{"compound": "Mg2RuB6", "space_group": "Pbam", "method": "DFT (r2SCAN)", "ruthenium electric field gradient (Vzz) [×10²¹ V/m²]": 5.21, "Ru-site field-gradient asymmetry parameter": 0.58, "size of the Ru NMR quadrupolar coupling CQ [MHz]": 58.0, "max. NQR freq. (Ru) [MHz]": 16.4}